When K3SnTe3 (C2/m) is calculated with r2SCAN, the formation energy is -1.00 eV/atom.

We ran r2SCAN+rVV10 on LaTiVO$_{6}$ (P$\bar{1}$) and found that its formation energy is -3.30 eV/atom.

We ran r2SCAN on MnFe$_{2}$Sb$_{3}$ (P6$_{3}$/mcm) and found that its formation energy is 0.02 eV/atom.

When Mn$_{2}$SnSiO$_{6}$ (P$\bar{1}$) is calculated with r2SCAN+U+rVV10, the formation energy is -2.29 eV/atom.

We ran r2SCAN on BaGeIrO$_{6}$ (P$\bar{3}$1c) and found that its formation energy is -1.70 eV/atom.

We ran r2SCAN+rVV10 on CuWF$_{8}$ (P$\bar{1}$) and found that its formation energy is -2.57 eV/atom.

When MgInSe$_{2}$ (I4/mmm) (nonmagnetic calculation) is calculated with r2SCAN+rVV10, the formation energy is -0.99 eV/atom.

When InOsO$_{4}$ (P2$_{1}$/c) is calculated with r2SCAN, the formation energy is -1.42 eV/atom.

When Ba$_{2}$Ru (P$\bar{3}$m1) is calculated with optB86b-vdW, the formation energy is 0.53 eV/atom.

We ran r2SCAN on NaAgXeO$_{2}$ (P$\bar{1}$) and found that its formation energy is -0.63 eV/atom.

We ran r2SCAN+U+rVV10 on CdMn$_{2}$UO$_{6}$ (R3) and found that its formation energy is -2.42 eV/atom.

When Ta$_{2}$MoO$_{7}$ (P2$_{1}$/c) is calculated with r2SCAN+U+rVV10, the formation energy is -2.83 eV/atom.

We ran r2SCAN on Mg$_{3}$ScAlN$_{4}$ (P2/m) and found that its formation energy is -1.33 eV/atom.

When FeCo8Ir3B4 (Pm) is calculated with r2SCAN, the formation energy is -0.14 eV/atom.

We ran r2SCAN+U on Ni$_{2}$FeGaMo$_{2}$O$_{8}$ (Pmma) and found that its formation energy is -1.75 eV/atom.

We ran r2SCAN+rVV10 on ordered LaSb$_{0.8}$P$_{0.2}$ (P$\bar{3}$m1) and found that its formation energy is -1.56 eV/atom.

When Ba$_{3}$Sr$_{4}$La$_{3}$Gd$_{3}$NiTe$_{12}$ (P1) is calculated with r2SCAN, the formation energy is -1.75 eV/atom.

We ran r2SCAN+D4 on C10N2SeF6 (P21) and found that its formation energy is -0.47 eV/atom.

When NiInGe (R$\bar{3}$m) is calculated with r2SCAN, the formation energy is -0.15 eV/atom.

When TlAgS2 (P2/c) is calculated with r2SCAN, the formation energy is -0.17 eV/atom.

We ran r2SCAN+rVV10 on Bi$_{2}$IrO$_{6}$ (Pbca) and found that its formation energy is -1.11 eV/atom.

We ran r2SCAN on Ag$_{2}$CrSi (P4mm) and found that its formation energy is -0.07 eV/atom.

We ran r2SCAN+rVV10 on Ge$_{2}$TeS$_{6}$ (C222$_{1}$) and found that its formation energy is -0.19 eV/atom.

We ran r2SCAN on Tb$_{2}$Zn$_{3}$Ge$_{5}$ (Pm) and found that its formation energy is -0.42 eV/atom.

When Bi2O3 (monoclinic, P21/c) is measured, the formation enthalpy is -574 kJ/mol (298 K). When Bi$_{2}$O$_{3}$ (bismuth oxide) (C2/c) is calculated with r2SCAN, the formation energy is -1.19 eV/atom.

We ran r2SCAN on Mn$_{2}$AlO$_{5}$(OH) (Pmn2$_{1}$) and found that its formation energy is -2.19 eV/atom.

We ran r2SCAN on Al$_{2}$HfN$_{3}$ (P3m1) and found that its formation energy is -1.70 eV/atom.

When Gd2Mn2O7 (Cmc21) is calculated with r2SCAN+U, the formation energy is -2.76 eV/atom.

We ran HSE06 on LiCd2InTe4 (Pmn21) and found that its formation energy is -0.68 eV/atom.

We ran r2SCAN on PbSi$_{6}$ (P2$_{1}$/m) and found that its formation energy is 0.03 eV/atom.

When YAg$_{3}$PdO$_{4}$ (C2/c) is calculated with r2SCAN, the formation energy is -1.17 eV/atom.

When VMnFeGa (F$\bar{4}$3m) is calculated with r2SCAN, the formation energy is -0.20 eV/atom.